the Nb-Os compound Nb11Os in Immm, no. 71 (P = 12 GPa) was studied in GFN1-xTB (tight binding), where its average volume per atom equals 16.9 A^3/atom. the Hf-Rh-Zn-Ga compound HfRh4Zn2Ga in P4/mmm, no. 123 was studied in TM, where its average volume per atom equals 14.1 A^3/atom. Within r²SCAN, AgF6S in Fm-3m, no. 225 is found to have an average volume per atom of 17.0 A^3/atom. LaNi3ZnAl in P2/m was studied in BLYP, where its average volume per atom equals 16.3 A^3/atom. Within GGA-PBEsol, Pt4Sb (platinum antimonide) in I4/m, no. 87 is found to have an average volume per atom of 16.2 A^3/atom. ordered Ba0.5Ca0.5ZnSi in P-3m1, no. 164 was studied in r²SCAN, where its average volume per atom equals 23.8 A^3/atom. Within r²SCAN, MoSi2-type AlAu2 (+1% (110) biaxial strain) is found to have an average volume per atom of 16.5 A^3/atom. Hf2S4Te2Zr in P3m1, no. 156 (P = 1 GPa) was studied in HSE06+D3(BJ), where its average volume per atom equals 22.9 A^3/atom. Within r²SCAN+rVV10, CdI2-type hafnium disulfide is found to have an average volume per atom of 22.3 A^3/atom. Within MACE-MPA-0 (machine-learned potential), Cu2CdGeSeSTe2 in Cm is found to have an average volume per atom of 25.8 A^3/atom. Within r²SCAN+rVV10, RbTl2NbSe4 (rubidium thallium niobium selenide) in I-42m, no. 121 is found to have an average volume per atom of 31.8 A^3/atom. Within rMS-RPBEl, KBrF6 in R-3m is found to have an average volume per atom of 18.9 A^3/atom.